[DFT (r2SCAN)] Ga4Al4NP7 (Cm): hole mass (harmonic mean over directions) = 0.296 m_e
[rev-vdW-DF2] AlB5P6 (Pm): hole mass (harmonic mean over directions) = 0.352 m_e
[mBJ] Sc3In3AlN7 (Cm), +3% (001) biaxial strain: hole mass (harmonic mean over directions) = 0.893 m_e
[PW91] Au2BiAsO8 (C2): hole mass (harmonic mean over directions) = 4.540 m_e
[DFT (PBE)] ScYAl2O6 (P4/mmm): hole mass (harmonic mean over directions) = 0.706 m_e
[DFT (PBE)] Hf2ZrTiO8 (Cmm2), -3% [100] uniaxial strain, lateral dimensions fixed: hole mass (harmonic mean over directions) = 1.983 m_e, uniaxial stress, positive in tension = -13.98 GPa
[DFT (PBEsol)] ZrSnSSe3 (P3m1), +1.2% (0001) biaxial strain: hole mass (harmonic mean over directions) = 0.610 m_e
[DFT (PBEsol)] GaScAl2O6 (R3): hole mass (harmonic mean over directions) = 1.661 m_e
[DFT (PBEsol)] La2ScAlO6 (R-3) (remark: doubtful): hole mass (harmonic mean over directions) = 0.989 m_e
[r2SCAN+rVV10] ordered Mo0.75W0.25Te2 (Imm2), +1% (010) biaxial strain: hole mass (harmonic mean over directions) = 1.254 m_e, energy relative to the unstrained cell = 2.316 meV/atom, mean in-plane stress, positive in tension = 1.515 GPa
[DFT (PBEsol)] YSc2InN4 (I4/mmm), +6.75% shear strain between [110] and [001] (remark: doubtful: two programs disagree under PBEsol): hole mass (harmonic mean over directions) = 0.379 m_e
[PBE+D3(BJ)] ordered InSe0.5S0.5 (P-1): hole mass (harmonic mean over directions) = 0.317 m_e, energy relative to the P21/m order = -0.615 meV/atom
[DFT (PBE)] smithsonite (ZnCO3) (R-3c), at p = 10 GPa: hole mass (harmonic mean over directions) = 1.637 m_e
[DFT (PBEsol)] KScTi2O6 (Pmm2) (remark: doubtful): hole mass (harmonic mean over directions) = 2.244 m_e
[TASK] ordered Na0.5Li0.5S (P3m1), +1.5% (0001) biaxial strain: hole mass (harmonic mean over directions) = 1.553 m_e
[DFT (PBEsol)] Y2TaNbO8 (C2): hole mass (harmonic mean over directions) = 1.799 m_e, shear modulus (Hill average) = 72.90 GPa, Young's modulus (Hill average) = 189.8 GPa, Poisson's ratio (Hill average) = 0.302, longitudinal speed of sound in a polycrystal = 6.218 km/s
[SCAN] KAs4O6I (P6/mmm), +1.5% biaxial strain in the (0001) plane: hole mass (harmonic mean over directions) = 1.153 m_e
[DFT (PBE)] ScPb2NbO6 (Amm2), -4.5% (100) biaxial strain (remark: doubtful): hole mass (harmonic mean over directions) = 0.718 m_e
[SCAN] Ta2O5 (Cmmm), +3% (001) biaxial strain: hole mass (harmonic mean over directions) = 2.286 m_e
[PBEsol+D3(BJ)] GeC (P3m1), -3% biaxial strain in the (0001) plane: hole mass (harmonic mean over directions) = 0.470 m_e, energy relative to the unstrained cell = 36.20 meV/atom, mean in-plane stress, positive in tension = -17.08 GPa
[DFT (PBEsol)] cubic SrTiO3 (Pm-3m), -4.5% biaxial strain in the (111) plane, other dimensions held: hole mass (harmonic mean over directions) = 1.056 m_e, energy relative to the unstrained cell = 76.24 meV/atom, mean in-plane stress, positive in tension = -24.99 GPa
[WC] zinc-blende TiC (remark: doubtful): hole mass (harmonic mean over directions) = 0.830 m_e
[DFT (PBE)] Pb2ZrTiO6 (Pmm2), -2% uniaxial deformation along [001] (remark: doubtful): hole mass (harmonic mean over directions) = 0.570 m_e
[DFT (r2SCAN)] Ba2BiTaO6 (Pmm2), on the lattice of Pb2BiTaO6 (remark: doubtful): hole mass (harmonic mean over directions) = 1.117 m_e
[DFT (r2SCAN)] La2ScFeO6 (R-3): hole mass (harmonic mean over directions) = 1.108 m_e, largest spin moment on one atom = 4.113 μB
[BLYP] InF3 (Pm-3m), in the ScF3 lattice (remark: doubtful): hole mass (harmonic mean over directions) = 2.977 m_e
[DFT (PBE)] MgHfTa2O8 (P2): hole mass (harmonic mean over directions) = 2.268 m_e
[DFT (r2SCAN)] Cd3BeS3Se (P3m1): hole mass (harmonic mean over directions) = 0.501 m_e
[RPBE] GaAlSb2 (Cm), +2.25% shear strain between [100] and [010]: hole mass (harmonic mean over directions) = 0.088 m_e
[vdW-DF2] Lu2GaScO6 (P-6m2), +1.5% uniaxial deformation along [1-100]: hole mass (harmonic mean over directions) = 1.380 m_e
[LDA+U] KLaHf2O6 (Fm-3m) (remark: doubtful): hole mass (harmonic mean over directions) = 1.357 m_e
[DFT (PBEsol)] CdSn3O4, sheet, uniaxial strain of -2% in the sheet plane, transverse to the shortest primitive vector (remark: doubtful): hole mass (harmonic mean over directions) = 3.556 m_e